AlI₃ adsorbed on aluminum-terminated Al₃Ti(110) after deposition of 17.1 at./nm² of aluminum (periodic surface cell of 1.4 square nanometres) was studied in rev-vdW-DF2 (remark: this method missed its lab check on clean surfaces; the surface itself rearranges; an adsorbed state may be short-lived; it may split as it lands), where its change in adsorption energy relative to the clean surface (positive = weaker binding) equals 0.90 eV. The Li_Mg–Hᵢ complex in magnesium oxide (MgO) (charge -1, spin 1/2, about C3v symmetry, nucleus: H with 1 Li at 1.69 Å, 3 O at 1.90 Å and 3 Mg at 1.97 Å, part of the defect and with the most spin) was studied in r2SCAN on HSE06 geometries (remark: this charge is never the stable one), where its ¹H isotropic hyperfine coupling constant equals 1211 MHz, its ¹H dipolar hyperfine coupling T (A∥ = a_iso + 2T) equals 7.11 MHz and its spin density integrated over the atom's Voronoi cell equals 0.516 electrons.